Calculated properties

- an In vacancy with added 3 H near the interface of amorphous Al2O3 on bixbyite In2O3(001), 3.7 Å into the bixbyite In2O3 from interface 1: r2SCAN meta-GGA (remark: one site in one model; not checked against measurements) binding energy (positive if bound) relative to 3 separate atoms of interstitial H 7.3 Å into the bixbyite In2O3 (Fermi level at the VBM of bixbyite In2O3) 2.09 eV, binding energy (positive if bound) relative to 3 separate atoms of interstitial H 7.3 Å into the bixbyite In2O3 (Fermi level at mid-gap of bixbyite In2O3) 4.59 eV, binding energy (positive if bound) relative to 3 separate atoms of interstitial H 7.3 Å into the bixbyite In2O3 (Fermi level at the CBM of bixbyite In2O3) 5.21 eV